{"formula": "CuHg2InSe4", "sg": "I-42m", "xc": "HSE", "enthalpy of formation [eV/atom]": -0.45}
{"formula": "Li2AgPO4", "sg": "I-42m", "xc": "PET-MAD-S 1.6 (machine-learned potential)", "remark": "without LO-TO splitting", "maximum zone-center phonon frequency (no LO-TO splitting) [cm-1]": 968}
{"formula": "NaHgSbS4", "sg": "I-4", "xc": "HSE12s", "cell volume per atom [Å³ per atom]": 29.9}
{"formula": "Cd2Mg3S3Se2", "sg": "Imm2", "xc": "r²SCAN", "m_e* [mₑ]": 0.22}
{"formula": "NiAs-type NbS", "sg": "P63/mmc", "xc": "HISS", "remark": "without LO-TO splitting", "maximum zone-center phonon frequency (no LO-TO splitting) [cm-1]": 399}
{"formula": "TaSi2", "sg": "Cmcm", "case": "same cell size and shape as ZrSi2", "xc": "GGA-PBEsol", "remark": "without LO-TO splitting", "maximum zone-center phonon frequency (no LO-TO splitting) [cm-1]": 361}
{"formula": "CsMgSbCl6", "sg": "P312", "xc": "PET-OMat-S (machine-learned potential)", "remark": "without LO-TO splitting", "maximum zone-center phonon frequency (no LO-TO splitting) [cm-1]": 281}
{"formula": "Zr4N3", "sg": "R-3m", "xc": "GGA-PBEsol", "enthalpy of formation [eV/atom]": -1.69}
{"formula": "ZrAuGe2", "sg": "P4/mmm", "xc": "HSE", "calculated band gap [eV]": 0.00}
{"formula": "SnPbCd2SeTe3", "sg": "Pm", "xc": "GGA-PBEsol", "enthalpy of formation [eV/atom]": -0.32}
{"formula": "CdZnSeTe", "sg": "Pmm2", "case": "+2% (001) biaxial strain", "xc": "PET-MAD-S 1.6 (machine-learned potential)", "elastic strain energy [meV/atom]": 3.703, "mean in-plane stress σ_∥ (positive = tensile) [GPa]": 1.029}
{"formula": "AlSCl", "sg": "P2_1/m", "xc": "DFT-LDA", "remark": "without LO-TO splitting", "maximum zone-center phonon frequency (no LO-TO splitting) [cm-1]": 582}
{"formula": "Hf2VSSe5", "sg": "P3m1", "xc": "HSE", "net magnetization [μ_B/atom]": 0.11}
{"formula": "Ag2In4Ni2Bi3Sb", "sg": "C2", "xc": "HSE", "cell volume per atom [Å³ per atom]": 22.4}
{"formula": "Ti3MoSi2", "sg": "Fmm2", "case": "+2% uniaxial strain along [010], other dimensions held", "xc": "DFT-LDA", "D(E) averaged from about 0.2 eV below to about 0.2 eV above E_F [states/eV per atom]": 0.764, "elastic strain energy [meV/atom]": 6.220, "uniaxial stress (tension positive) [GPa]": 6.616}
{"formula": "Ta5W", "sg": "Cmmm", "xc": "r²SCAN+SOC", "D(E) averaged from about 0.2 eV below to about 0.2 eV above E_F [states/eV per atom]": 1.088}